First-principles data

formula & symmetry & theory & enthalpy of formation [eV per atom] \\
\hline
PdFe6 & C2/m & SevenNet-0 (machine-learned potential) & -0.1 \\